First-principles data

formula  space group  case  functional  result
SrZnAsH  R-3m  -  AM05  calculated smallest direct gap 1.528 eV
ordered MgSe<sub>0.5</sub>S<sub>0.5</sub>  Pmc2<sub>1</sub>, #26  -  DSH  calculated smallest direct gap 4.841 eV; median energy of the optical transitions 8.455 eV
BiGaCl<sub>6</sub>  R-3, #148  at the lattice parameters of BiAlCl<sub>6</sub>  DFT-HSE06  calculated smallest direct gap 3.864 eV; shear modulus (Hill average) 18.03 GPa; Young's modulus (Hill average) 44.50 GPa; elastic constant C11 47.40 GPa; elastic constant C12 8.05 GPa; elastic constant C13 22.15 GPa
Sr<sub>2</sub>GeS<sub>4</sub>  P2<sub>1</sub>/m, #11  -  DFT-r2SCAN  calculated smallest direct gap 2.870 eV